Calculated properties

At the DFT-r2SCAN level, AlAu<sub>4</sub>Cu [Cmmm] shows a calculated energy band gap of 0.00 eV.